r²SCAN ΔSCF on r²SCAN+rVV10 geometries run on H/Ru(0001) (1 ML, fcc hollow), surface Ru atom (bonded to 2 H and 9 Ru; level with the adsorbate-free surface's top heavy atom) beside reacted SiH2(NEt2)2 (turned into C8H23N2Si (with H from the slab, on Ru)), coverage 0.63 × 10¹⁴ cm⁻² (remark: its lab check passed, but had no case like this; other products may be lower) finished: core-level Ru 3d5/2 binding energy (from the Fermi level, calibrated to one measured line) = 279.65 eV, core-level Ru 3d5/2 binding-energy shift (relative to the substrate's own line) = -0.34 eV, initial-state part of the Ru 3d5/2 shift (relative to the substrate's own line) = -0.26 eV, final-state (screening) part of the Ru 3d5/2 shift (relative to the substrate's own line) = -0.08 eV
PBEsol ΔSCF on r²SCAN+rVV10 geometries run on bare RuAl(110) surface, surface Ru atom (bonded to H, 6 Al and 4 Ru, and to C of the adsorbate; 0.1 Å above the adsorbate-free surface's top heavy atom) beside intact adsorbed CoCp2, coverage 1.00 × 10¹⁴ cm⁻² (remark: its lab check passed, but had no case like this; partly dissociated, with a bond stretched by over 18%; may be in another magnetic state; its calibration, in a metal, may not carry over; at best metastable, as a reacted form is lower) finished: core-level Ru 3d5/2 binding energy (from the Fermi level, calibrated to one measured line) = 278.88 eV